DFT results

Q: What does LAK give for VCo2NiSi2 (P21/m) (+0.5% uniaxial strain along [001])?
A: The DOS within ~0.4 eV of EF is 0.749 states/eV per atom.

Q: What does rSCAN give for γ′-tetrairon mononitride (No. 221) (nonmagnetic calculation)?
A: The DOS within ~0.4 eV of EF is 2.101 states/eV per atom.